DFT results

With HSE06 (partly with r2SCAN force constants) + T-matrix and Boltzmann transport, we obtain for sodium replacing silicon in zinc-blende carborundum (neutral, 3 unpaired electrons, 1e20 defects/cm³) (remark: the same calculation in r2SCAN missed its lab check; leaves out scattering by the defect's spin or reorientation; the change in the bonds probably reaches beyond the atoms calculated; from a small supercell, whose images affect the defect strongly) a mean phonon relaxation rate due to defect scattering at 2 THz of 0.57 ns⁻¹, a mean phonon relaxation rate due to defect scattering at 3 THz of 3.8 ns⁻¹, a mean phonon relaxation rate due to defect scattering at 4 THz of 26 ns⁻¹, a mean phonon relaxation rate due to defect scattering at 6 THz of 170 ns⁻¹, a mean phonon relaxation rate due to defect scattering at 8 THz of 120 ns⁻¹ and a mean phonon relaxation rate due to defect scattering at 12 THz of 110 ns⁻¹. With r2SCAN + T-matrix and Boltzmann transport, we obtain for interstitial O in wurtzite AlN [P63mc] (neutral, 1e20 defects/cm³) (remark: this method missed its lab check) a mean phonon relaxation rate due to defect scattering at 2 THz of 0.43 ns⁻¹, a mean phonon relaxation rate due to defect scattering at 3 THz of 2.6 ns⁻¹, a mean phonon relaxation rate due to defect scattering at 4 THz of 14 ns⁻¹, a mean phonon relaxation rate due to defect scattering at 6 THz of 120 ns⁻¹, a mean phonon relaxation rate due to defect scattering at 8 THz of 93 ns⁻¹ and a mean phonon relaxation rate due to defect scattering at 12 THz of 55 ns⁻¹. With PBEsol (partly with r2SCAN force constants) + T-matrix and Boltzmann transport, we obtain for titanium replacing gallium in monoclinic gallium sesquioxide (octahedral Ga site, charge +1, no free-carrier scattering, 1e20 defects/cm³) (remark: the same calculation in r2SCAN missed its lab check on dopants that give free carriers; the defect's scattering is probably a little low; the change in the bonds probably reaches beyond the atoms calculated) a mean phonon relaxation rate due to defect scattering at 1.5 THz of 0.39 ns⁻¹, a mean phonon relaxation rate due to defect scattering at 2 THz of 1.8 ns⁻¹, a mean phonon relaxation rate due to defect scattering at 3 THz of 10 ns⁻¹, a mean phonon relaxation rate due to defect scattering at 4 THz of 29 ns⁻¹ and a mean phonon relaxation rate due to defect scattering at 6 THz of 32 ns⁻¹. Calculations on cerium replacing aluminum in α-aluminum(III) oxide (charge +1, no free-carrier scattering, 1e20 defects/cm³) with PBEsol (partly with r2SCAN force constants) + T-matrix and Boltzmann transport (remark: the same calculation in r2SCAN missed its lab check on dopants that give free carriers; the defect's scattering is probably a little low) yield a mean phonon relaxation rate due to defect scattering at 2 THz of 5.3 ns⁻¹, a mean phonon relaxation rate due to defect scattering at 3 THz of 260 ns⁻¹, a mean phonon relaxation rate due to defect scattering at 4 THz of 350 ns⁻¹, a mean phonon relaxation rate due to defect scattering at 6 THz of 130 ns⁻¹, a mean phonon relaxation rate due to defect scattering at 8 THz of 150 ns⁻¹ and a mean phonon relaxation rate due to defect scattering at 12 THz of 180 ns⁻¹.